Compound  Symmetry  System  Functional  Calculated smallest direct gap [eV]  Isotropic shear modulus μ (Hill approximation) [GPa]  VRH-averaged elastic modulus E [GPa]  C11 [GPa]  C12 [GPa]  C13 [GPa]
CaPb₂Te₃  P3̄m1, trigonal  lattice fixed to that of SrPb₂Te₃  HSE06  1.694  22.34  54.82  61.15  15.87  23.13